* amorphous SiO2 (4.1 OH/nm²), etch step (*O)3Si(OH) + HF(g) + NH3(g) → (*O)2SiF(OH) + *OH + NH3(g) (HF breaking the Si-O back bond, with NH3 as the proton's relay), at a site where one Si atom starts bonded to O at 1.59, O at 1.61, O at 1.64, O at 1.65 Å, 1.45 nm² cell: ωB97M-V//r²SCAN+rVV10 with a CCSD(T) cluster correction (remark: not checked against measurements; a proton is already shared or passed in the adsorbed state; one patch of a glass that a learned potential made; one site of one small amorphous model; the surface is metastable, as it has a lower form) co-adsorption energy of both molecules before reaction (negative if bound) -1.55 eV
* β-Si3N4(10-10) surface with 4.5 NH2 groups and 4.5 NH groups per nm², etch step (*N)3Si(NH2) + HF(g) + HF(g) → (*N)3SiF + HF(g) + NH3(g) (HF replacing NH2, with a second HF as the proton's relay), 1.32 nm² cell: r²SCAN+rVV10 (remark: not checked against measurements; a proton is already shared or passed in the adsorbed state) co-adsorption energy of both molecules before reaction (negative if bound) -1.98 eV